At the transition-state theory on HSE06-D3(BJ)//r2SCAN+rVV10 level, the etch step (*Ge)SiCl3 + H2O(g) → *GeH + SiCl3(OH)(g) (H2O breaking the last Si-Ge back bond) on Ge(111) with a monolayer of H (one on each outermost Ge atom) (1.25 nm² cell) (remark: r2SCAN+rVV10 missed its lab check on barriers) shows a base-10 logarithm of the reaction rate in s⁻¹ per unoccupied site, starting from the gaseous reactant at 1 Torr and 25 °C of -23.8, a base-10 logarithm of the reaction rate in s⁻¹ per unoccupied site, starting from the gaseous reactant at 1 Torr and 250 °C of -12.7, a base-10 logarithm of the reaction rate in s⁻¹ per unoccupied site, starting from the gaseous reactant at 1 Torr and 600 °C of -6.7, a common logarithm of the rate coefficient in s⁻¹ for crossing the barrier from the adsorbed state at 25 °C of -18.2 and a common logarithm of the rate coefficient in s⁻¹ for crossing the barrier from the adsorbed state at 250 °C of -6.2.

According to transition-state theory on RPBE//r2SCAN+rVV10, the reaction O-Si(OEt)3* + NH2 → O-Si(OEt)2(OCHMe)* + NH3 (hydrogen abstraction by a radical; following O-H* + Si(OEt)4 → O-Si(OEt)3* + EtOH; the grafted Si is bonded to one O of the surface) on α-cristobalite SiO2(101) slab with 4.9 single Si–OH groups per square nanometer of surface (1.63 nm² cell) (remark: not checked against measurements; depends by tenths of an eV on whether the radical is hydrogen-bonded; depends on whether the radical takes a hydrogen bond) has a base-10 logarithm of the forward reaction rate (s⁻¹ per vacant site) for the gaseous reactant at 1 Torr and 100 °C of 3.5, a base-10 logarithm of the forward reaction rate (s⁻¹ per vacant site) for the gaseous reactant at 1 Torr and 200 °C of 3.4, a base-10 logarithm of the forward reaction rate (s⁻¹ per vacant site) for the gaseous reactant at 1 Torr and 300 °C of 3.4, a base-10 logarithm of the forward reaction rate (s⁻¹ per vacant site) for the gaseous reactant at 1 Torr and 400 °C of 3.4, a common logarithm of the rate coefficient in s⁻¹ for reaction from the adsorbed state at T = 100 °C of 9.9 and a common logarithm of the rate coefficient in s⁻¹ for reaction from the adsorbed state at T = 200 °C of 10.0.